DFT results

1. Pd<sub>3</sub>Ag<sub>4</sub> [#71], (100) surface plane, 5.6-Å-thick slab: r²SCAN (remark: doubtful) electronic DOS in a window of about ±0.2 eV centered on the Fermi energy 0.485 states/eV per atom
2. Co<sub>2</sub>Pd<sub>2</sub>Ni<sub>5</sub>, thin (100)-oriented layer, ~10 Å thick, indexed on the ordered crystal's axes, outermost Co replaced by Pt: WC electronic DOS in a window of about ±0.2 eV centered on the Fermi energy 1.419 states/eV per atom, spin polarisation in the vicinity of the Fermi level -74.40 %, largest atomic spin magnetic moment 1.785 μ_B
3. TaNi<sub>2</sub>Ga [#225], (110) surface plane, 6.3-Å-thick slab: r²SCAN electronic DOS in a window of about ±0.2 eV centered on the Fermi energy 0.796 states/eV per atom
4. Ti<sub>3</sub>MoIr [#63], (001) surface plane, 4.4-Å-thick slab: HSE electronic DOS in a window of about ±0.2 eV centered on the Fermi energy 0.546 states/eV per atom
5. perovskite NaOsO<sub>3</sub>, (001) surface plane, 10.6-Å-thick slab: r²SCAN electronic DOS in a window of about ±0.2 eV centered on the Fermi energy 0.404 states/eV per atom
6. CoAl2Si2 [C2/m], (010) surface, 5.5 Å film: DFT-LDA electronic DOS in a window of about ±0.2 eV centered on the Fermi energy 0.427 states/eV per atom
7. Hf2Ta2C3 [R3m]: GGA-PBEsol electronic DOS in a window of about ±0.2 eV centered on the Fermi energy 0.360 states/eV per atom
8. MoSi<sub>2</sub> [#62], (001) surface plane, 8.4-Å-thick slab: DFT-LDA electronic DOS in a window of about ±0.2 eV centered on the Fermi energy 0.266 states/eV per atom
9. ZrNbGa [#129]: WC electronic DOS in a window of about ±0.2 eV centered on the Fermi energy 0.836 states/eV per atom
10. Mg<sub>5</sub>Bi [#189], (10-10) surface plane, 19.2-Å-thick slab: HSE electronic DOS in a window of about ±0.2 eV centered on the Fermi energy 0.388 states/eV per atom
11. TaRuCoZn [#216], (110) surface plane, 4.2-Å-thick slab: GGA-PBEsol (remark: doubtful) electronic DOS in a window of about ±0.2 eV centered on the Fermi energy 0.991 states/eV per atom
12. Mg<sub>3</sub>Ir<sub>2</sub>RhIn<sub>3</sub> [#189], (10-10) surface plane, 13.2-Å-thick slab: HISS electronic DOS in a window of about ±0.2 eV centered on the Fermi energy 0.330 states/eV per atom
13. RuCo<sub>2</sub>Ag [#156], (11-20) surface plane, 7.9-Å-thick slab: rev-vdW-DF2 electronic DOS in a window of about ±0.2 eV centered on the Fermi energy 1.212 states/eV per atom, spin polarisation in the vicinity of the Fermi level -26.16 %, largest atomic spin magnetic moment 1.842 μ_B
14. NbTi<sub>2</sub>Sn<sub>2</sub>S<sub>10</sub> [#12], nanosheet, 1 layer thick: r2SCAN+D3(BJ) electronic DOS in a window of about ±0.2 eV centered on the Fermi energy 0.163 states/eV per atom
15. Y2Al3Si2 [C2/m], (001) surface, 19.3 Å film: r²SCAN electronic DOS in a window of about ±0.2 eV centered on the Fermi energy 0.391 states/eV per atom
16. Y<sub>3</sub>Au<sub>2</sub>Zn [#123], (110) surface plane, 7.5-Å-thick slab: r²SCAN (remark: doubtful) electronic DOS in a window of about ±0.2 eV centered on the Fermi energy 0.941 states/eV per atom
17. InSnSb [#160], (11-20) surface plane, 6.3-Å-thick slab: GGA-PBEsol electronic DOS in a window of about ±0.2 eV centered on the Fermi energy 0.253 states/eV per atom
18. Mo3MnGa2C2 [P3m1], (11-20) surface, 6.0 Å film: r²SCAN electronic DOS in a window of about ±0.2 eV centered on the Fermi energy 0.559 states/eV per atom, spin polarisation in the vicinity of the Fermi level 2.01 %, largest atomic spin magnetic moment 3.377 μ_B
19. Co2PtSi2 [P4/mbm], (100) surface, 9.9 Å film: HSE electronic DOS in a window of about ±0.2 eV centered on the Fermi energy 0.284 states/eV per atom, spin polarisation in the vicinity of the Fermi level -17.80 %, largest atomic spin magnetic moment 1.755 μ_B
20. TaCo<sub>2</sub>B<sub>4</sub> [#71], (001) surface plane, 12.4-Å-thick slab: GGA-PBEsol electronic DOS in a window of about ±0.2 eV centered on the Fermi energy 0.472 states/eV per atom
21. WRhPt [#107], (100) surface plane, 6.9-Å-thick slab: GGA-PBEsol electronic DOS in a window of about ±0.2 eV centered on the Fermi energy 1.045 states/eV per atom
22. Hf<sub>2</sub>TaC<sub>2</sub>N [#156], (11-20) surface plane, 8.0-Å-thick slab: GGA-PBEsol electronic DOS in a window of about ±0.2 eV centered on the Fermi energy 0.380 states/eV per atom
23. PtAu<sub>3</sub>In<sub>2</sub> [#12], (100) surface plane, 6.3-Å-thick slab: HSE electronic DOS in a window of about ±0.2 eV centered on the Fermi energy 0.248 states/eV per atom
24. RhNi<sub>4</sub> [#87]: r2SCAN+rVV10 electronic DOS in a window of about ±0.2 eV centered on the Fermi energy 1.069 states/eV per atom, spin polarisation in the vicinity of the Fermi level -73.28 %, largest atomic spin magnetic moment 0.847 μ_B